Calculated properties

Compound & Symmetry & Functional & Remark & Result \\
\hline
YUPt$_{6}$ & P4/mmm & DFT-r2SCAN & - & avg. Bader vol. (Y) 12.4 Å3; avg. Bader vol. (U) 16.3 Å3; avg. Bader vol. (Pt) 18.5 Å3 \\
Tl$_{3}$I$_{2}$Cl & C2/c & r²SCAN+rVV10 & - & avg. Bader vol. (Tl) 33.2 Å3; avg. Bader vol. (I) 48.5 Å3; avg. Bader vol. (Cl) 33.1 Å3 \\
Ag$_{2}$(BF$_{4}$)F$_{2}$ & Pmc2$_{1}$ & DFT-r2SCAN & - & avg. Bader vol. (Ag) 18.1 Å3; avg. Bader vol. (B) 1.0 Å3; avg. Bader vol. (F) 14.5 Å3 \\
LaScIn6 & P4/mmm & DFT-r2SCAN & - & free-carrier plasma frequency 5.37 eV; rms Fermi velocity ⟨v_F²⟩^(1/2) 7.31 ×10⁵ m/s; resistivity–mean free path product (ρλ) 13.7 ×10⁻¹⁶ Ω m²; ħω_p,min 5.35 eV; largest principal plasma frequency 5.41 eV; product of bulk resistivity and mean free path (ρ$_{0λ}$) along the optimal axis 13.2 ×10⁻¹⁶ Ω m² \\
K3WO(SH)S3 & Pmn21 & r²SCAN+rVV10 & - & H 1s electron count per atom (filled states) 0.8; normalized first moment of the occupied H 1s projected density of states about the VBM -6.43 eV; S 3p electron count per atom (filled states) 4.8; normalized first moment of the occupied S 3p projected density of states about the VBM -1.47 eV \\
Ti8Ge2C3N3 & P-3m1 & DFT-r2SCAN & - & L* (CIELAB colour) 80; a* 2; b* (CIELAB color) 10; CIELAB chroma 10 \\
BiZr$_{4}$Te$_{3}$ & Pmmn & r²SCAN+rVV10 & - & product of resistivity and electron mean free path along the least favourable axis 48.4 ×10⁻¹⁶ Ω m² \\
Y$_{2}$FeSi$_{4}$ & Amm2 & DFT-r2SCAN & - & Y 4d PDOS at E$_{F}$ (states/eV/Y atom) 0.47; Fe 3d PDOS at E$_{F}$ (states/eV/Fe atom) 0.91; Si 3p PDOS at E$_{F}$ (states/eV/Si atom) 0.21 \\
Cr5Te8 & P-3m1 & r²SCAN+rVV10 & - & unsigned on-site spin magnetic moment (Te, w/ SOC) 0.21 Bohr magnetons; net spin moment μ$_{S}$ from a spin-orbit calculation 14.53 μB per formula unit \\
Y$_{4}$PBr$_{6}$ & Pbam & r²SCAN+rVV10 & - & principal component of the electric field gradient at the phosphorus site 0.50 ×10²¹ V/m²; EFG asymmetry parameter η at the P site 0.60 \\
HfNiPd & I4mm & DFT-r2SCAN & - & C$_{abs}$/V of a small sphere in water (400–700 nm) 12 μm²/μm³; C$_{abs}$/V of a small sphere in water (700–1350 nm) 7.7 μm²/μm³ \\
Ti$_{6}$Nb$_{2}$V & C2/m & DFT-r2SCAN & - & total magnetic moment per atom 0.00 μB per atom \\
Sr5TaN5 & Pbcm & r²SCAN + spin-orbit coupling & - & valence-band spin splitting Δ$_{v}$ 0.00 meV; valence-band spin-splitting strength α$_{v}$ 0.00 eV Å; conduction-electron spin splitting 0.00 meV; coefficient α of the linear-in-k spin splitting in the conduction band 0.00 eV Å \\
Zr$_{11}$VO$_{24}$ & P1 & r²SCAN+U & - & effective valence band density of states (300 K) 7.9e+20 per cm³; E(VB) − E(VB−1) in the spin channel of the valence-band maximum 0.99 eV; energy separation between the spin-up and spin-down valence-band maxima 1.08 eV \\
La$_{4}$FeGa$_{3}$O$_{12}$ & P$\bar{1}$ & r²SCAN+U shifted to the HSE06 gap & - & n (λ = 589 nm, E at 48° to c) 2.13; 589 nm refractive index along an indicatrix axis inclined at 44° to b 2.14; refractive index at 589 nm for light polarized at 58° to a 2.18 \\
YbPdIn$_{2}$ & Cmcm & DFT-r2SCAN & metallic, and in good metals electrons carry most of the heat & Pugh's ratio B/G 2.57; v$_{l}$ 3.46 km/s; S-wave velocity V$_{S}$ 1.75 km/s; Debye velocity 1.97 km/s; Θ$_{D}$ 208 K; κ$_{L}$,min 0.49 W/mK \\